Computed values

We ran vdW-DF-cx on CsMg4PAs2 [P4/mmm] (at 4.5 GPa) and found that its lowest optical phonon at the zone centre (negative if imaginary) is 78.05 cm⁻¹.
When PtPd2 [Cmcm] (-3% uniaxial strain along [001]) is calculated with PBEsol, the lowest optical phonon at the zone centre (negative if imaginary) is 99.55 cm⁻¹.
When ordered KZnAs₀.₅Sb₀.₅ [P6̄m2] is calculated with PET-OMat-S (machine-learned potential), the lowest optical phonon at the zone centre (negative if imaginary) is 39.10 cm⁻¹.
We ran r2SCAN on Cu₆MgAl [Fm3̄m] and found that its lowest optical phonon at the zone centre (negative if imaginary) is 88.02 cm⁻¹.
We ran PET-OMat-S (machine-learned potential) on BeZnS₂ [P4̄m2] and found that its lowest optical phonon at the zone centre (negative if imaginary) is 144.7 cm⁻¹, its mean lattice thermal conductivity at 300 K is 23.82 W/(m K), its lattice thermal conductivity across the c axis at 300 K is 26.92 W/(m K), its lattice thermal conductivity along the c axis at 300 K is 17.63 W/(m K) and its mean lattice thermal conductivity at 300 K with a single isotope of each element is 26.03 W/(m K).
We ran PBEsol on NaBGeO4 [I-4] and found that its lowest optical phonon at the zone centre (negative if imaginary) is 160.6 cm⁻¹, its mean electronic relative permittivity is 2.864, its long-wavelength refractive index (mean over directions) is 1.692 and its birefringence (extraordinary less ordinary index) is 0.004.
When HfMoC [Fmmm] is calculated with HSE06, the lowest optical phonon at the zone centre (negative if imaginary) is -106.2 cm⁻¹.
We ran PBE0 on delafossite CuInO2 [R-3m] and found that its lowest optical phonon at the zone centre (negative if imaginary) is 126.2 cm⁻¹.
When Nb2CSb [P63/mmc] (on the lattice of Hf2CSb) is calculated with MACE-MPA-0 (machine-learned potential), the lowest optical phonon at the zone centre (negative if imaginary) is 34.55 cm⁻¹.
When ZrPdSi2 [R-3m] is calculated with HSE06, the lowest optical phonon at the zone centre (negative if imaginary) is 149.5 cm⁻¹.
We ran r2SCAN on monoclinic Ga₂S₃ [Cc] (-1.5% axial strain in the [010] direction) and found that its lowest optical phonon at the zone centre (negative if imaginary) is 73.02 cm⁻¹.
When VMnIrNi [Pmmm] (+2% axial strain in the [100] direction) is calculated with PBEsol (remark: doubtful), the lowest optical phonon at the zone centre (negative if imaginary) is 153.5 cm⁻¹.
When Nb2CrMn [Fm-3m] (-2% uniaxial strain along [001]) is calculated with HISS, the lowest optical phonon at the zone centre (negative if imaginary) is 241.5 cm⁻¹.
We ran r2SCAN on Na2SnTeO6 [R3] (-2% uniaxial strain along [0001]) and found that its lowest optical phonon at the zone centre (negative if imaginary) is 147.9 cm⁻¹, its mean electronic relative permittivity is 3.127, its long-wavelength refractive index (mean over directions) is 1.768 and its birefringence (extraordinary less ordinary index) is -0.199.
When CsKLi2ZrS4 [P2] is calculated with r2SCAN, the lowest optical phonon at the zone centre (negative if imaginary) is 14.65 cm⁻¹, the mean electronic relative permittivity is 3.460 and the long-wavelength refractive index (mean over directions) is 1.860.
We ran PBEsol on NaLi₂LaSb₂ [P3̄m1] and found that its lowest optical phonon at the zone centre (negative if imaginary) is 90.88 cm⁻¹, its mean lattice thermal conductivity at 300 K is 3.897 W/(m K), its lattice thermal conductivity across the c axis at 300 K is 4.516 W/(m K), its lattice thermal conductivity along the c axis at 300 K is 2.657 W/(m K) and its mean lattice thermal conductivity at 300 K with a single isotope of each element is 3.929 W/(m K).
We ran PBEsol+D3(BJ) on CsCl₂ [C2/m] and found that its lowest optical phonon at the zone centre (negative if imaginary) is 22.82 cm⁻¹.
We ran PBEsol on Li₂B₂ZrO₆ [R3̄m] and found that its lowest optical phonon at the zone centre (negative if imaginary) is -184.2 cm⁻¹, its mean electronic relative permittivity is 3.341, its long-wavelength refractive index (mean over directions) is 1.828 and its birefringence (extraordinary less ordinary index) is -0.118.
When NbZn2Ga [P4/mmm] (-0.75% uniaxial strain along [100]) is calculated with r2SCAN, the lowest optical phonon at the zone centre (negative if imaginary) is 149.1 cm⁻¹.
When BaAgGa [P4/nmm] is calculated with HSE06, the lowest optical phonon at the zone centre (negative if imaginary) is 51.74 cm⁻¹.
When In2SnSe4 [C2/m] is calculated with PBEsol, the lowest optical phonon at the zone centre (negative if imaginary) is 46.78 cm⁻¹.
We ran rVV10 on tetragonal CHN [I4mm] (at 6 GPa) and found that its lowest optical phonon at the zone centre (negative if imaginary) is 316.7 cm⁻¹.
When LaCr₂Si₂C [P4/mmm] (-0.5% axial strain in the [001] direction) is calculated with SevenNet-0 (machine-learned potential), the lowest optical phonon at the zone centre (negative if imaginary) is 99.32 cm⁻¹.
When 1T-TaSe₂ (-0.8% axial strain in the [112̄0] direction) is calculated with rVV10, the lowest optical phonon at the zone centre (negative if imaginary) is 138.8 cm⁻¹.